Compound; Method; Remark; Result
epitaxial Cu strained to the in-plane lattice of Mo(100); r2SCAN+rVV10; "this method missed its lab check on wetting; the slab's magnetism may be an artefact"; "ΔEf (ML 1) per atom vs. unstrained bulk metal, negative for wetting -0.26 eV; formation energy per atom of monolayer 2 relative to the unstrained bulk metal -0.16 eV; formation energy per atom of monolayer 3 relative to the unstrained bulk metal 0.22 eV; Δγ for the first monolayer, bulk-metal reference -0.42 J/m^2; −E_ads per atom for the first monolayer, relative to free atoms (positive = bound) 4.39 eV; energy change per atom on swapping the first monolayer with the substrate's outermost layer 1.21 eV"
pseudomorphic Fe on graphene; r2SCAN+rVV10; this method missed its lab check on wetting; "ΔEf (ML 1) per atom vs. unstrained bulk metal, negative for wetting 1.65 eV; formation energy per atom of monolayer 2 relative to the unstrained bulk metal 0.16 eV; formation energy per atom of monolayer 3 relative to the unstrained bulk metal 0.12 eV; Δγ for the first monolayer, bulk-metal reference 5.08 J/m^2; −E_ads per atom for the first monolayer, relative to free atoms (positive = bound) 3.23 eV"
epitaxial Ti strained to the in-plane lattice of W(100); RPBE; the same calculation in r2SCAN+rVV10 missed its lab check on wetting; "ΔEf (ML 1) per atom vs. unstrained bulk metal, negative for wetting -1.51 eV; formation energy per atom of monolayer 2 relative to the unstrained bulk metal 0.03 eV; formation energy per atom of monolayer 3 relative to the unstrained bulk metal 0.13 eV; Δγ for the first monolayer, bulk-metal reference -2.37 J/m^2; −E_ads per atom for the first monolayer, relative to free atoms (positive = bound) 6.33 eV; energy change per atom on swapping the first monolayer with the substrate's outermost layer 1.47 eV"
epitaxial Au strained to the in-plane lattice of Ag(100); RPBE; the same calculation in r2SCAN+rVV10 missed its lab check on wetting; "ΔEf (ML 1) per atom vs. unstrained bulk metal, negative for wetting -0.10 eV; formation energy per atom of monolayer 2 relative to the unstrained bulk metal 0.05 eV; formation energy per atom of monolayer 3 relative to the unstrained bulk metal 0.02 eV; Δγ for the first monolayer, bulk-metal reference -0.19 J/m^2; −E_ads per atom for the first monolayer, relative to free atoms (positive = bound) 2.56 eV; energy change per atom on swapping the first monolayer with the substrate's outermost layer 0.00 eV"
pseudomorphic tungsten on a bare TaC (100) surface; PBEsol; the same calculation in r2SCAN+rVV10 missed its lab check on wetting; "ΔEf (ML 1) per atom vs. unstrained bulk metal, negative for wetting 1.85 eV; formation energy per atom of monolayer 2 relative to the unstrained bulk metal -0.43 eV; formation energy per atom of monolayer 3 relative to the unstrained bulk metal 0.31 eV; Δγ for the first monolayer, bulk-metal reference 2.98 J/m^2; −E_ads per atom for the first monolayer, relative to free atoms (positive = bound) 7.30 eV"
epitaxial Fe strained to the in-plane lattice of Au(111); PBEsol; the same calculation in r2SCAN+rVV10 missed its lab check on wetting; "ΔEf (ML 1) per atom vs. unstrained bulk metal, negative for wetting 1.23 eV; formation energy per atom of monolayer 2 relative to the unstrained bulk metal 0.09 eV; formation energy per atom of monolayer 3 relative to the unstrained bulk metal 0.58 eV; Δγ for the first monolayer, bulk-metal reference 2.74 J/m^2; −E_ads per atom for the first monolayer, relative to free atoms (positive = bound) 4.42 eV; energy change per atom on swapping the first monolayer with the substrate's outermost layer -0.72 eV"
epitaxial Ni strained to the in-plane lattice of V(110); RPBE; the same calculation in r2SCAN+rVV10 missed its lab check on wetting; "ΔEf (ML 1) per atom vs. unstrained bulk metal, negative for wetting -0.50 eV; formation energy per atom of monolayer 2 relative to the unstrained bulk metal 0.31 eV; formation energy per atom of monolayer 3 relative to the unstrained bulk metal 0.15 eV; Δγ for the first monolayer, bulk-metal reference -1.25 J/m^2; −E_ads per atom for the first monolayer, relative to free atoms (positive = bound) 4.64 eV; energy change per atom on swapping the first monolayer with the substrate's outermost layer 0.51 eV"
coherently strained Nb film on bare cubic TaN(100); PBEsol; "the same calculation in r2SCAN+rVV10 missed its lab check on wetting; depends on the slab's thickness, as the crystal is unstable; a soft, vacancy-free slab, unlike the real crystal; the slab's layers can slide, which moves energies by 0.2 eV"; "ΔEf (ML 1) per atom vs. unstrained bulk metal, negative for wetting 0.42 eV; formation energy per atom of monolayer 2 relative to the unstrained bulk metal 0.07 eV; Δγ for the first monolayer, bulk-metal reference 0.70 J/m^2"
pseudomorphic Pt on bare θ-TaN(0001), ending in Ta; r2SCAN+rVV10; "this method missed its lab check on wetting; the slab's magnetism may be an artefact"; "ΔEf (ML 1) per atom vs. unstrained bulk metal, negative for wetting -1.49 eV; formation energy per atom of monolayer 2 relative to the unstrained bulk metal 0.17 eV; formation energy per atom of monolayer 3 relative to the unstrained bulk metal 0.30 eV; Δγ for the first monolayer, bulk-metal reference -3.22 J/m^2; −E_ads per atom for the first monolayer, relative to free atoms (positive = bound) 7.60 eV"
epitaxial Cu strained to the in-plane lattice of Ta(110); rev-vdW-DF2; the same calculation in r2SCAN+rVV10 missed its lab check on wetting; "ΔEf (ML 1) per atom vs. unstrained bulk metal, negative for wetting -0.21 eV; formation energy per atom of monolayer 2 relative to the unstrained bulk metal 0.14 eV; formation energy per atom of monolayer 3 relative to the unstrained bulk metal 0.34 eV; Δγ for the first monolayer, bulk-metal reference -0.43 J/m^2; −E_ads per atom for the first monolayer, relative to free atoms (positive = bound) 3.81 eV; energy change per atom on swapping the first monolayer with the substrate's outermost layer 0.96 eV"
pseudomorphic Nb on Zr(0001); rev-vdW-DF2; the same calculation in r2SCAN+rVV10 missed its lab check on wetting; "ΔEf (ML 1) per atom vs. unstrained bulk metal, negative for wetting 0.78 eV; formation energy per atom of monolayer 2 relative to the unstrained bulk metal -0.05 eV; formation energy per atom of monolayer 3 relative to the unstrained bulk metal 0.27 eV; Δγ for the first monolayer, bulk-metal reference 1.41 J/m^2; energy change per atom on swapping the first monolayer with the substrate's outermost layer -0.45 eV"
pseudomorphic Cu on V(100); r2SCAN+rVV10; "this method missed its lab check on wetting; the slab's magnetism may be an artefact"; "ΔEf (ML 1) per atom vs. unstrained bulk metal, negative for wetting -0.11 eV; formation energy per atom of monolayer 2 relative to the unstrained bulk metal -0.12 eV; formation energy per atom of monolayer 3 relative to the unstrained bulk metal 0.09 eV; Δγ for the first monolayer, bulk-metal reference -0.20 J/m^2; −E_ads per atom for the first monolayer, relative to free atoms (positive = bound) 4.25 eV; energy change per atom on swapping the first monolayer with the substrate's outermost layer 0.48 eV"
epitaxial Ti strained to the in-plane lattice of Ir(111); r2SCAN+rVV10; this method missed its lab check on wetting; "ΔEf (ML 1) per atom vs. unstrained bulk metal, negative for wetting -0.64 eV; formation energy per atom of monolayer 2 relative to the unstrained bulk metal 0.05 eV; formation energy per atom of monolayer 3 relative to the unstrained bulk metal 0.21 eV; Δγ for the first monolayer, bulk-metal reference -1.60 J/m^2; −E_ads per atom for the first monolayer, relative to free atoms (positive = bound) 5.51 eV; energy change per atom on swapping the first monolayer with the substrate's outermost layer -1.03 eV"
epitaxial Mo strained to the in-plane lattice of Au(111); r2SCAN+rVV10; this method missed its lab check on wetting; "ΔEf (ML 1) per atom vs. unstrained bulk metal, negative for wetting 1.64 eV; formation energy per atom of monolayer 2 relative to the unstrained bulk metal -0.21 eV; formation energy per atom of monolayer 3 relative to the unstrained bulk metal 0.47 eV; Δγ for the first monolayer, bulk-metal reference 3.61 J/m^2; −E_ads per atom for the first monolayer, relative to free atoms (positive = bound) 4.35 eV; energy change per atom on swapping the first monolayer with the substrate's outermost layer -0.79 eV"
epitaxial Ag strained to the in-plane lattice of Rh(100); RPBE; the same calculation in r2SCAN+rVV10 missed its lab check on wetting; "ΔEf (ML 1) per atom vs. unstrained bulk metal, negative for wetting -0.36 eV; formation energy per atom of monolayer 2 relative to the unstrained bulk metal 0.07 eV; formation energy per atom of monolayer 3 relative to the unstrained bulk metal 0.10 eV; Δγ for the first monolayer, bulk-metal reference -0.77 J/m^2; −E_ads per atom for the first monolayer, relative to free atoms (positive = bound) 2.37 eV; energy change per atom on swapping the first monolayer with the substrate's outermost layer 1.03 eV"
epitaxial Ag strained to the in-plane lattice of Zn(0001); rev-vdW-DF2; the same calculation in r2SCAN+rVV10 missed its lab check on wetting; "ΔEf (ML 1) per atom vs. unstrained bulk metal, negative for wetting 0.40 eV; formation energy per atom of monolayer 2 relative to the unstrained bulk metal 0.34 eV; formation energy per atom of monolayer 3 relative to the unstrained bulk metal 0.28 eV; Δγ for the first monolayer, bulk-metal reference 1.08 J/m^2; −E_ads per atom for the first monolayer, relative to free atoms (positive = bound) 2.36 eV; energy change per atom on swapping the first monolayer with the substrate's outermost layer -0.13 eV"